Simulation summary

AuAgPb₃ [C2] | r2SCAN | lattice constant a: 11.32 Å | lattice constant b: 6.794 Å | lattice constant c: 6.963 Å | density: 11.72 g/cm³ | mean distance to the nearest neighbour: 2.929 Å | β of the conventional cell: 101.2 °
ZrTi₄N₅ [C2/m] | PBEsol | lattice constant a: 10.05 Å | lattice constant b: 3.025 Å | lattice constant c: 7.428 Å | density: 5.957 g/cm³ | mean distance to the nearest neighbour: 2.085 Å | β of the conventional cell: 119.4 °